At the GFN1-xTB (tight binding) level, ordered AlP₀.₂₅Sb₀.₂₅As₀.₅ (#82) (+2.4% equibiaxial strain in (110)) shows an elastic strain energy of 9.829 meV atom⁻¹ and a mean in-plane normal stress in the tension-positive convention of 2.873 GPa.
According to DFT (PBE), ordered LiTa₀.₅Nb₀.₅O₃ (#83) has a calculated energy band gap of 2.06 eV.